First-principles data

- a-InGaZnO (In:Ga:Zn = 2:1:3), O atom (neighbours Ga at 1.86 Å (which has 4 O), Ga at 1.96 Å (5 O), In at 2.24 Å (6 O), Ga at 2.33 Å (5 O)), pristine structure from quench run 1, 1 eV line broadening, absolute energy scale set by the measured peak of ZnO: r²SCAN with a full core hole (remark: not checked against measurements; a learned potential made the glass) oxygen K-edge photoabsorption cross section at peak 1 of 2 1.34 Mb, cross section at the 2nd of 2 maxima in the O K-edge NEXAFS 0.67 Mb
- amorphous InGaZnO4 (cooled at 3 K/ps), O atom (neighbours Ga at 1.90 Å (which has 4 O), In at 2.18 Å (5 O), In at 2.27 Å (6 O), In at 2.27 Å (5 O)), defect-free, quenched sample 3, 1 eV broadening, energy scale calibrated to ZnO's measured peak: r²SCAN with half a core hole (remark: not checked against measurements; a learned potential made the glass) oxygen K-edge photoabsorption cross section at peak 1 of 3 1.16 Mb, cross section at the 2nd of 3 maxima in the O K-edge NEXAFS 0.95 Mb, absolute height of the 3rd of 3 oxygen K-edge absorption peaks 0.44 Mb